Computed values

## ZnPtCaSi$_2$ (I$\bar{4}$m2)
DFT-r2SCAN results
wavelength (dip in reflectance): 670 nm
reflectance (dip in reflectance): 35 %

## Pt$_2$Mg$_8$Si (Immm)
DFT-r2SCAN results
wavelength (dip in reflectance): 580 nm
reflectance (dip in reflectance): 54 %

## Ag$_4$Te$_3$ (Fd$\bar{3}$m)
r²SCAN+rVV10 results
wavelength (dip in reflectance): 600 nm
reflectance (dip in reflectance): 3 %

## Ga$_8$Ag$_3$Sr$_3$ (Immm)
DFT-r2SCAN results
wavelength (dip in reflectance): 560 nm
reflectance (dip in reflectance): 57 %

## Zn$_5$Ni$_4$Nb (P4/mmm)
DFT-r2SCAN results
wavelength (dip in reflectance): 490 nm
reflectance (dip in reflectance): 43 %

## Ta$_2$Ti$_4$Si$_3$C$_3$ (C2/c)
DFT-r2SCAN results
wavelength (dip in reflectance): 400 nm
reflectance (dip in reflectance): 44 %

## GaRuFe$_2$ (F$\bar{4}$3m)
DFT-r2SCAN results
wavelength (dip in reflectance): 480 nm
reflectance (dip in reflectance): 50 %

## SnHf$_2$B (R$\bar{3}$m)
DFT-r2SCAN results
wavelength (dip in reflectance): 530 nm
reflectance (dip in reflectance): 51 %

## ZnPd$_2$Ta (P4/mmm)
DFT-r2SCAN results
wavelength (dip in reflectance): 390 nm
reflectance (dip in reflectance): 41 %

## AlNiCu$_2$ (P4/mmm)
DFT-r2SCAN results
wavelength (dip in reflectance): 580 nm
reflectance (dip in reflectance): 50 %

## Ga$_3$Pd$_2$RhSc$_3$ (P$\bar{6}$2m)
DFT-r2SCAN results
wavelength (dip in reflectance): 470 nm
reflectance (dip in reflectance): 44 %

## Mo$_7$Ti (R$\bar{3}$m)
DFT-r2SCAN results
wavelength (dip in reflectance): 400 nm
reflectance (dip in reflectance): 55 %